Crystal; Symmetry; Functional; Result
Cr5SnSe8; Cm; DFT (r2SCAN); band centre from the Fermi level (filled shells, Se 4p) -3.55 eV
trigonal La₃As₂Te; P3̄m1; r2SCAN+rVV10; "band centre from the Fermi level (filled shells, As 4p) -2.49 eV; electrons per atom (filled shells, Te 5s) 1.6; band centre from the Fermi level (filled shells, Te 5s) -11.94 eV; electrons per atom (filled shells, Te 5p) 4.5; band centre from the Fermi level (filled shells, Te 5p) -3.65 eV"
CuAlTiS4; Imma; DFT (r2SCAN); band centre from the Fermi level (filled shells, S 3p) -3.62 eV
TiNbCP; P63mc; DFT (r2SCAN); band centre from the Fermi level (filled shells, P 3p) -3.74 eV